At the SevenNet-l3i5 (machine-learned potential) level, a neutral Ca-on-La antisite in CaLa2InO (P4/mmm) (30-atom cell, from the pure elements) shows an E_form of 0.02 eV.
At the DFT (PBEsol) level, the neutral V_P defect (site 1 of 3) in monoclinic Y6P5As (C2/m) (supercell size: 36 atoms) shows a DOS near EF (about ±0.4 eV) of 0.217 states/eV per atom.
According to DFT-LDA, orthorhombic Sc4As3Se (Cmmm) has a DOS near EF (about ±0.4 eV) of 0.282 states/eV per atom.
According to DFT (PBEsol), orthorhombic AlIn4AsSb4 (Imm2) has a Voigt–Reuss–Hill shear modulus of 22.86 GPa, a polycrystalline Young's modulus (Hill) of 59.00 GPa, a polycrystalline Poisson's ratio ν (Hill average) of 0.290, an empirical Vickers hardness estimate of 3.453 GPa, a longitudinal sound speed in the polycrystalline material of 3.780 km s⁻¹ and an aggregate shear-wave velocity VS of 2.055 km s⁻¹.
According to DFT (PBEsol), Cu substituting for Au in A15 Ta3Au (Pm-3n) (1 in 8) has a DOS near EF (about ±0.4 eV) of 1.072 states/eV per atom.
According to hybrid DFT (HSE06), a neutral Si vacancy (site 2 of 7) in Ir2Pt6GeSi7 (Pm) (32-atom cell) has a DOS near EF (about ±0.4 eV) of 0.179 states/eV per atom.
According to DFT (PBEsol), the Zn_Ge defect in trigonal Al3PdZr3Ge2 (P31m) (site fraction 1/6) has a DOS near EF (about ±0.4 eV) of 0.637 states/eV per atom.
At the DFT (PBEsol) level, the neutral V_C defect in trigonal NbTaC (P3m1) (supercell size: 27 atoms) shows a DOS near EF (about ±0.4 eV) of 0.496 states/eV per atom.
At the HLE17 level, monoclinic GaAgOS(001) (P21/c) (film 14.6 angstroms in thickness) shows an ionisation energy of 7.65 eV.
According to DFT (PBEsol), tetragonal Cu4MnSc5(110) (P4/mmm) (film 4.5 angstroms in thickness) (remark: doubtful) has a net magnetization of 0.20 μB per atom.
At the PET-OMat-S (machine-learned potential) level, monoclinic AuPd5 (C2/m) shows a volume of 15.7 Å³/atom.
At the r2SCAN+D3(BJ) level, the Cd_Mg defect (site 3 of 3) in orthorhombic AlPt3Mg2 (Cmmm) (site fraction 1/12) (remark: doubtful: it includes the strain energy of another functional's geometry) shows a ΔE_sub of 0.95 eV.
According to DFT (r2SCAN), tetragonal PtCs2H4(100) (P42/mnm) (film 15.2 angstroms in thickness) has an electron affinity χ of 1.03 eV.
According to r2SCAN+D3(BJ), a 2D slab of RhTeBr has an ionisation energy of 5.66 eV.
According to DFT (PBEsol), Cd4HgTe2Se3 (Cm) (remark: doubtful: the k-mesh, or the interpolation on it, may be too coarse) has a unit-cell parameter a of 7.652 Å and a b-axis lattice constant of 4.441 Å.
At the DFT (r2SCAN) level, rhombohedral In2IrBa(11-20) (R3m) (film 4.7 angstroms in thickness) shows a DOS near EF (about ±0.2 eV) of 0.758 states/eV per atom.
At the hybrid DFT (HSE06) level, tetragonal TiMg(101) (P4/nmm) (film 8.2 angstroms in thickness) shows a workfunction of 3.65 eV.
At the SevenNet-l3i5 (machine-learned potential) level, tetragonal Ga4CuPt (P4/mmm) shows an E_form of -0.34 eV atom⁻¹.
At the PET-MAD-S 1.6 (machine-learned potential) level, RbHg2InTe4 (I222) shows a K0 of 14 GPa.
According to DFT (PBEsol), the Ta_Mo defect in a sheet of molybdenum ditelluride (site fraction 1/12) has a workfunction of 4.98 eV.
At the hybrid DFT (HSE06) level, a 2D slab of germanium telluride shows a computed max. energy gap near EF of 1.794 eV and a computed E_gap (HOMO-LUMO) of 1.794 eV.
At the DFT (r2SCAN) level, monoclinic Al4CuCo3(110) (P2/m) (film 4.6 angstroms in thickness) shows a workfunction of 4.62 eV.
At the PET-MAD-S 1.6 (machine-learned potential) level, rhombohedral Tc2RbCsF12 (R-3m) shows an E_form of -2.49 eV atom⁻¹.
At the r2SCAN+D3(BJ) level, a 2D slab of monoclinic Bi2Sb3GaTe9 (Cm) (1-layer) shows a cleavage energy of 0.32 J/m2.
At the DFT (PBEsol) level, monoclinic BiAuSrSe3 (P21/m) shows a K0 of 47 GPa.
According to hybrid DFT (HSE06), monoclinic NbTiSi4(110) (C2/m) (film 10.2 angstroms in thickness) has a DOS near EF (about ±0.2 eV) of 0.284 states/eV per atom.
At the DFT (r2SCAN) level, orthorhombic Zn2Cd3S2Te3 (Imm2) shows an effective mass of electrons of 0.11 mₑ.
According to PET-MAD-S 1.6 (machine-learned potential), orthorhombic Bi2SbAu3F18 (Immm) has an E_form of -1.83 eV atom⁻¹.
According to WC, rock salt silver fluoride (Fm-3m) has a DOS near EF (about ±0.4 eV) of 0.680 states/eV per atom.
According to hybrid DFT (HSE06), the neutral Ta_Nb defect in monoclinic Nb2Ta6CN3 (P2/m) (supercell size: 24 atoms) has a DOS near EF (about ±0.4 eV) of 0.340 states/eV per atom.
According to PET-OMAD-S (machine-learned potential), orthorhombic SnPb4Se2Te3 (Imm2) has a volume of 31.1 Å³/atom.
According to DFT (r2SCAN), monoclinic Zn2Cd4SeS3Te2 (Cm) (remark: doubtful: the gap is so narrow that the bands may be crossed or inverted) has a computed Eg of 0.11 eV.